crystal & space group & system & functional & magnetic moment [μ_B/atom] & measured \\
\hline
α-Co & P6$_3$/mmc, No. 194 & (0001)-plane biaxial strain: -0.8% & PBEsol & 1.58 & unstrained Co (P63/mmc): saturation moment per atom = 1.72 μB (bulk) \\
Fe3CuSbP & Pmc21 & - & PBE & 0.63 & - \\
Cr$_3$NiNa$_2$O$_8$ & R$\bar{3}$m, No. 166 & - & PBE+U & 0.57 & - \\
D03 AlFe$_3$ & - & - & WC & 1.43 & saturation moment per atom = 1.3 μB \\